First-principles data

Within HSE06+D3, a 2D sheet of germanium monophosphide (GeP) (bilayer, parallel stacking, P above subsurface P) is found to have a calculated lowest direct bandgap of 2.551 eV and an interlayer binding energy E_b of the two sheets of 0.199 J m⁻². Within GGA-PBEsol, D022 niobium trialuminide is found to have a volume per atom of 15.7 A^3/atom. Within r²SCAN, MnCoFe₆Pd₂Ni₂ (Pm) (superlattice with a 2 + 2 repeat) is found to have a calculated energy gap of 0.00 eV. Co₃Ni₃Cu₂ (Pmm2) (superlattice with a 1 + 1 repeat) was studied in EAM (force field), where its polycrystalline shear modulus in the Voigt-Reuss-Hill approximation equals 68.50 GPa, its Young's modulus E in the Hill approximation equals 180.0 GPa, its ν_VRH equals 0.314, its v_L (polycrystal) equals 5.340 km/s, its S-wave velocity of the polycrystalline material equals 2.781 km/s and its Debye characteristic temperature from elastic data equals 413.5 K.